[PBE0@PBE] cubic BaSnO3 (space group Pm-3m), -1.5% uniaxial strain along [001], other dimensions held: theoretical lowest direct bandgap = 3.350 eV; vs measured: unstrained BaSnO3 (Pm-3m): smallest direct gap = 3.5 eV (single crystal, onset of direct absorption, approximate, ellipsometry)